Computed values

[r²SCAN+rVV10] F-43m GaP(100) on R-3 CaSnO3(10-14), fit 2: work of separation W_sep = 0.969 J/m2, smallest cross-interface atomic separation = 1.86 Å, interfacial dipole shift = 0.735 eV
[DFT-r2SCAN] In3Sn4O12 (R3): net magnetic moment μ = 0.00 μB/atom